First-principles data

Q: What does transition-state theory on r2SCAN+rVV10 give for HfCl4 adsorbed on amorphous SiO2 with 4.1 F per nm² (1.45 nm² cell) (remark: not checked against measurements; one patch of a glass that a learned potential made; the slab has a lower form)?
A: The Arrhenius desorption activation energy of the intact molecule at 250 °C is 0.51 eV, the log10 of the attempt frequency for molecular desorption in s⁻¹ at 250 °C is 16.4, the log10[k$_{des}$,mol (s⁻¹)] at 150 °C is 10.3, the log10[k$_{des}$,mol (s⁻¹)] at 250 °C is 11.5, the log10[k$_{des}$,mol (s⁻¹)] at 350 °C is 12.3 and the log10[k$_{des}$,mol (s⁻¹)] at 450 °C is 12.8.